Computed values

hexagonal ZnGaTa₄C₂ (P6̄m2, hexagonal) / r²SCAN / N(E) within ~0.2 eV of EF 0.341 states/eV per atom
trigonal CMo₂ (P3̄m1, trigonal), -0.75% equibiaxial strain in (101̄0) / PET-OMAD-S (machine-learned potential) (remark: without LO-TO splitting) / highest optical phonon frequency at Γ 659 cm-1